First-principles data

Formula & Case & Method & Remark & Result \\
\hline
hexagonal La2O3(0001) surface with a hydroxyl density of 10.0 OH/nm² & reaction O-H* + MoCl5 → O-MoCl4* + HCl at a full inhibitor layer of butanethiol (bound by BuSH + OH* → C4H9S* + H2O; 5.8 per nm²), less one molecule per cell,, 1.20 nm² cell & optB88-vdW//r²SCAN+rVV10 & not checked against measurements; the slab has a lower form; the surface has many forms, and lower ones may exist & reaction energy including product desorption, relative to the separated reactants -0.57 eV \\
amorphous SiO2 with 4.1×10¹⁴ OH/cm² & reaction O-H* + Ta(NtBu)(NMe2)3 → O-Ta(NtBu)(NMe2)2* + HNMe2 (Ta(NtBu)(NMe2)3 = (tert-butylimido)tris(dimethylamido)tantalum) at a full inhibitor layer of (dimethylamino)trimethylsilane (bound by SiMe3(NMe2) + H* → SiC3H9* + C2H7N; 2.8 per nm²), 1.45 nm² cell & rev-vdW-DF2//r²SCAN+rVV10 & not checked against measurements; one patch of a glass that a learned potential made; the slab has a lower form & ΔE_rxn (separated reactants → adsorbed products) 0.90 eV; reaction energy including product desorption, relative to the separated reactants 1.04 eV \\
Cu2O(100) with 5.6 bridging OH per nm² (a model of copper's native oxide), carrying the product of O-H* + Ru(acac)2(CO)2 → O-Ru(acac)(CO)2* + Hacac & reaction Ru(acac)(CO)2* + H2 → RuH(CO)2* + Hacac, 1.43 nm² cell & HSE06-D3(BJ)//r²SCAN+rVV10 & not checked against measurements; the precursor's own reaction is doubtful; the reference surface relaxed to a lower form; the surface rearranged as it relaxed & ΔE_rxn (separated reactants → adsorbed products) -1.24 eV; reaction energy including product desorption, relative to the separated reactants 0.43 eV; ΔE_r for non-interacting reactants going to non-interacting products, with the surface annealed 0.29 eV; byproduct desorption energy, E_des 1.68 eV \\
amorphous WO3 surface bearing 4.1 OH groups per square nanometer, a model of the native oxide on W metal & reaction O-[C5H13O2Si]* + HfCl4 → O-HfCl3* + [C5H13O2Si]Cl at a full inhibitor layer of trimethoxy(propyl)silane (bound by Si(nPr)(OMe)3 + H* → SiC5H13O2* + CH4O; 2.0 per nm²), less one molecule per cell,, 1.46 nm² cell & r²SCAN+rVV10 & not checked against measurements; one patch of a glass that a learned potential made; the by-product is still bonded & reaction energy ΔE_r from isolated reactants to the intermediate before by-product release 0.68 eV \\
bare (110) face of tungsten & reaction [C2H3O2]* + WF6 → F* + [C2H3O2]WF5* at a full inhibitor layer of acetic acid (bound by AcOH → C2H3O2* + ½ H2; 7.4 per nm²), 1.48 nm² cell & optB88-vdW//r²SCAN+rVV10 & not checked against measurements & ΔE_rxn (separated reactants → adsorbed products) 0.25 eV \\
amorphous Al2O3 with 7.2×10¹⁴ OH/cm² & reaction GaCl3 → GaCl2* + Cl* at a full inhibitor layer of aniline (bound by aniline + OH* → C6H6N* + H2O; 4.5 per nm²), 1.11 nm² cell & rev-vdW-DF2//r²SCAN+rVV10 & not checked against measurements; in the adsorbed product the ligand only bridges to the surface; one patch of a glass that a learned potential made; the slab has a lower form & ΔE_rxn (separated reactants → adsorbed products) 0.23 eV \\
bare cubic TaN(100), distorted & reaction C2H3O2* → CH3* + CO2 at a full inhibitor layer of acetic acid (bound by AcOH → C2H3O2* + ½ H2; 5.2 per nm²), 1.54 nm² cell & rev-vdW-DF2//r²SCAN+rVV10 & r2SCAN+rVV10 missed its lab check on layers' densities and losses; a structure isn't fully relaxed; the ideal slab's distortion is peculiar to this cell & ΔE_rxn (separated products) 2.62 eV; byproduct desorption energy, E_des 0.54 eV \\
non-crystalline RuO2 skin on Ru(0001) carrying 3.8 OH groups per nm² (native oxide of ruthenium, modelled) & reaction [C4H9S]* + MoCl5 → Cl* + [C4H9S]MoCl4 at a full inhibitor layer of butanethiol (bound by BuSH + OH* → C4H9S* + H2O; 3.8 per nm²), 1.57 nm² cell & r²SCAN+rVV10 & not checked against measurements; its electronic state is in doubt; one patch of a glass that a learned potential made & ΔE_rxn (separated reactants → adsorbed products) -1.33 eV \\
amorphous HfO2 with 6.7 OH per nm² & reaction HfCl4 → HfCl3* + Cl* at a full inhibitor layer of butyltrihydroxysilane (bound by Si(nBu)(OH)3 + OH* → SiC4H11O3* + H2O; 4.2 per nm²), 1.19 nm² cell & r²SCAN+rVV10 & not checked against measurements; one patch of a glass that a learned potential made; the reference layer relaxed to a lower form & ΔE_rxn (separated reactants → adsorbed products) -0.18 eV \\
bare (111) face of platinum & reaction [C4H10O3P]* + Ru(tmm)(CO)3 → [C4H10O3P]Ru(tmm)(CO)2* + CO (Ru(tmm)(CO)3 = tricarbonyl(trimethylenemethane)ruthenium) at a full inhibitor layer of butylphosphonic acid (bound by BuPO3H2 → PC4H10O3* + ½ H2; 4.8 per nm²), 1.67 nm² cell & rev-vdW-DF2//r²SCAN+rVV10 & not checked against measurements & ΔE_rxn (separated reactants → adsorbed products) 1.20 eV; reaction energy including product desorption, relative to the separated reactants 1.21 eV \\
native oxide of Co metal (wurtzite CoO(0001) model, 5.7 bridging OH groups per nm²) & reaction HfCl4 → HfCl3* + Cl* at a full inhibitor layer of butylphosphonic acid (bound by BuPO3H2 → PC4H10O3* + H*; 2.8 per nm²), 1.40 nm² cell & rev-vdW-DF2//r²SCAN+rVV10 & not checked against measurements; other bonds change too; this method nearly closes the oxide's gap & ΔE_rxn (separated reactants → adsorbed products) -1.73 eV \\
bare Ru(0001) & reaction C2H5S* → C2H5* + S* at a full inhibitor layer of diethyl sulfide (bound by Et2S → C2H5S* + C2H5*; 2.5 per nm²), 1.57 nm² cell & RPBE//r²SCAN+rVV10 & r2SCAN+rVV10 missed its lab check on layers' densities and losses; the products may lie far above their lowest places & reaction energy to the adsorbed products 0.27 eV \\
bare TiN(100) surface & reaction LaCp3 → C15H14La* + H* (by C-H scission, with the H going to the surface's N; LaCp3 = tris(cyclopentadienyl)lanthanum), 1.16 nm² cell & RPBE//r²SCAN+rVV10 & not checked against measurements & ΔE_rxn (separated reactants → adsorbed products) 1.81 eV \\
a-MoO3 with 4.1 OH/nm² (Mo native oxide model) & reaction [C2H5O]* + MoO2Cl2 → Cl* + [C2H5O]MoO2Cl at a full inhibitor layer of ethanol (bound by EtOH + OH* → C2H5O* + H2O; 3.4 per nm²), 1.46 nm² cell & HSE06-D3(BJ)//r²SCAN+rVV10 & not checked against measurements; one patch of a glass that a learned potential made & ΔE_rxn (separated reactants → adsorbed products) -0.48 eV; reaction energy including product desorption, relative to the separated reactants 0.22 eV \\
bare (111) face of copper & reaction Ru(EtCp)2 → C14H17Ru* + H* (by C-H scission; Ru(EtCp)2 = bis(ethylcyclopentadienyl)ruthenium) at a full inhibitor layer of butyl(dimethylamino)dimethylsilane (bound by SiMe2(nBu)(NMe2) → SiC8H20N* + ½ H2; 1.3 per nm²), less one molecule per cell,, 1.48 nm² cell & r²SCAN+rVV10 & not checked against measurements; the inhibitors move aside, over an unknown barrier & ΔE_rxn (separated reactants → adsorbed products) -0.20 eV \\
bare (110) face of tantalum & reaction Ru(EtCp)2 → C14H17Ru* + H* (by C-H scission; Ru(EtCp)2 = bis(ethylcyclopentadienyl)ruthenium), 1.23 nm² cell & rev-vdW-DF2//r²SCAN+rVV10 & not checked against measurements & ΔE_rxn (separated reactants → adsorbed products) -4.07 eV \\
bare (0001) face of cobalt & reaction HfCp2Me2 → C12H15Hf* + H* (by C-H scission; HfCp2Me2 = bis(cyclopentadienyl)dimethylhafnium), 0.84 nm² cell & optB88-vdW//r²SCAN+rVV10 & not checked against measurements; other bonds change too & ΔE_rxn (separated reactants → adsorbed products) -1.33 eV \\
bare Mo(110) & reaction C2H5S* → C2H5* + S* at a full inhibitor layer of diethyl disulfide (bound by Et2S2 → 2 C2H5S*; 2.6 per nm²), 1.54 nm² cell & optB88-vdW//r²SCAN+rVV10 & r2SCAN+rVV10 missed its lab check on layers' densities and losses; the products may lie far above their lowest places & reaction energy to the adsorbed products -0.57 eV \\